First-principles data

Q: What does r2SCAN+rVV10 give for the reaction [C4H9O3P]H* + HfCl4 → [C4H9O3P]HfCl3* + HCl at a full inhibitor layer of butylphosphonic acid (bound by BuPO3H2 + OH* → PC4H10O3* + H2O; 5.4 per nm²), less one molecule per cell, on amorphous Al2O3 with 7.2 OH/nm² (A = 1.11 nm² per cell) (remark: one patch of a glass that a learned potential made; the reference layer relaxed to a lower form; the slab has a lower form)?
A: The net Bader charge of the reacting O atom at the TS is -1.45 e, the net Bader charge of the reacting H atom at the TS is 0.45 e, the net Bader charge of the reacting Hf atom at the TS is 2.48 e and the net Bader charge of the reacting Cl atom at the TS is -0.48 e.

Task: estimate the ωB97M-V//ωB97X-D3(BJ) result for the gas-phase dissociation SnF4(AsH3)⁻ (in loosely held pieces) → SnF3(AsH3) + F⁻ (remark: not checked against measurements).
Answer: 0 K dissociation energy 3.52 eV

Task: estimate the HSE06 result for a V_O-V_Si pair in α-quartz silicon(IV) oxide (P3_221, no. 154) (charge +1, spin 1/2, about C1 symmetry, nucleus: Si with 4 O at 1.58 to 1.89 Å, 2.84 Å from the atom with the most spin) (remark: this charge is never the stable one; the isotropic part lacks core polarization).
Answer: ²⁹Si isotropic hyperfine coupling constant 11.0 MHz and axial spin-dipolar term b of the ²⁹Si A-tensor (A∥ = a_iso + 2b) -1.26 MHz

Q: What does rev-vdW-DF2 give for one O atom filling a single Co vacancy 2.1 Å beneath the Al/Co-terminated (110) facet of CoAl (relaxed O position: off-site) (remark: metastable, as the impurity lies over 1 eV lower away from the site)?
A: The z(O) − z(top atoms of clean surface) is -2.06 Å, the displacement Δr of O from its nominal lattice site is 1.13 Å, the d_min(O–Co) is 1.94 Å, the d_min(O–Al) is 1.97 Å, the AIM atomic charge q_O is -1.64 e and the maximal displacement magnitude among host atoms is 0.23 Å.

Q: What does PBEsol give for Y_Cu at the 60° 1/2⟨110⟩ dislocation in copper (Cu) (Fm-3m, no. 225) (1/2⟨110⟩(111) slip system, dislocation line along ⟨110⟩, one defect every 7.6 Å along the dislocation)?
A: The shortest interatomic distance to Y in the bulk crystal is 2.6 Å and the Löwdin charge of Y in the bulk is -0.84 e.

Q: What does r²SCAN give for polar Pca2₁ HfO2 containing Sc on 6.25% of cation sites together with compensating O-site vacancies on 1.56% of O sites (Hf30Sc2O63 SQS (one configuration), (001) film, in-plane strain -3% biaxial, single domain, long axis labelled 1, polarization axis labelled 3 with its sense taken from the fluorite parent) (remark: not checked against measurements)?
A: The elastic constant C44 is 95 GPa, the elastic constant C55 is 103 GPa and the elastic constant C66 is 150 GPa.

Q: What does r2SCAN with HSE06 band edges give for Mo on Mg's site in MgAl2O4 spinel (Fd-3m) (remark: less sure for a partly filled d or f shell; an unsure finite-size correction; the host's gap may be too narrow)?
A: The (+4/+3) charge transition level above the VBM is 1.25 eV, the (+4/+3) charge transition level below the CBM is 5.93 eV, the (+3/+2) charge transition level above the VBM is 1.73 eV and the (+3/+2) charge transition level below the CBM is 5.45 eV.

Task: estimate the transition-state theory on rev-vdW-DF2//r2SCAN+rVV10 result for pyridine adsorbed on TiN(111) covered by a complete O layer continuing the N sublattice, with H on one third of the O atoms (A = 0.93 nm², P = 10 Pa) (remark: not checked against measurements).
Answer: lg θeq for molecular adsorption at 250 °C, with no reactions considered -5.4

Q: What does ωB97M-V//ωB97X-D3(BJ) give for gaseous Si(SiCl3) (name: (trichlorosilyl)silicon) (remark: not checked against measurements)?
A: The ionisation energy (vertical) is 7.63 eV, the adiabatic ionization energy (rearranged cation) is 7.24 eV, the vertical EA is 1.27 eV, the EA (adiabatic) is 2.34 eV and the VDE (anion) is 2.72 eV.

Task: estimate the HSE06 result for a Co_Ge center in germanium-I (M_tot = 0 μ_B at q = +1, M_tot = 1 μ_B at q = 0) (remark: may be a broken-symmetry spin state; one charge would lose its carrier to a band; this level is far from its measurements; such values missed their lab check).
Answer: Franck–Condon energy EFC in final charge state +1, from the ground-state geometry of initial charge state 0 0.03 eV, HR factor, q = +1, starting at the q = 0 geometry 1.7, effective phonon frequency ħΩ for charge state +1 in the +1/0 configuration coordinate diagram 18 meV, Franck–Condon energy EFC in final charge state 0, from the ground-state geometry of initial charge state +1 0.03 eV, HR factor, q = 0, starting at the q = +1 geometry 1.7 and effective phonon frequency ħΩ for charge state 0 in the +1/0 configuration coordinate diagram 19 meV

Task: estimate the DD-PBE0 on HSE06 geometries result for a Si_Hf center in hafnium zirconate (HfZrO4) (Pc, no. 7) (polar orthorhombic phase, Hf and Zr in alternate (001) planes, charge -1, spin 1/2, about C1 symmetry, nucleus: Zr with 7 O at 2.09 to 2.29 Å, 3.34 Å from the atom with the most spin) (remark: the isotropic part is numerically unsure by about 3 MHz; the isotropic part lacks core polarization).
Answer: ⁹¹Zr Fermi contact term A_iso -6.57 MHz

Task: estimate the ωB97M-V//ωB97X-D3(BJ) result for gaseous VCl4⁻ (anion of: vanadium tetrachloride).
Answer: ground-state multiplicity 3

Task: estimate the r2SCAN-D4//ωB97X-D3(BJ) result for electron-impact ion-pair formation from gas-phase HfFCl2 giving HfCl2⁺ and F⁻ (remark: not checked against measurements).
Answer: thermodynamic threshold energy at 0 K 11.08 eV

Task: estimate the r2SCAN-D4//ωB97X-D3(BJ) result for dissociative electron capture by SnF to give Sn + F⁻ in the gas phase (remark: not checked against measurements; an atom's spin-orbit lowering may be too small).
Answer: thermodynamic threshold energy at 0 K 1.69 eV

Task: estimate the LDA result for an untwisted (0°) InSe bilayer with AbbA BccB interlayer registry (under 2 GPa of vertical compressive stress, atomic planes lettered upward, capitals mark anions) (remark: not checked against measurements).
Answer: vacuum-aligned VBM (upper-side vacuum) -5.683 eV and conduction band edge Ec relative to the vacuum level on the upper side -4.723 eV

Task: estimate the r²SCAN result for an O atom (bonded to 3 In; 1.78 Å from the defect) at interstitial H (charge -1; as a hydroxyl; nearest metals Zn at 2.3 Å, Zn at 2.6 Å, Zn at 2.6 Å, In at 2.7 Å and Ga at 3.0 Å) in amorphous In-Ga-Zn-O (In:Ga:Zn = 5:1:3) (remark: not checked against measurements; a learned potential made the glass; it may ionize in a larger cell; metals trap two of the electrons, and in HSE06 such forms are almost never as stable as charge +1; without the cell's charged background, about 0.2 eV higher per unit of positive charge; with the core hole its sign may differ).
Answer: initial-state oxygen 1s core-electron binding energy minus its mean value in the film without defects -0.64 eV and change in the atom's initial-state O 1s binding energy on introducing the defect 0.16 eV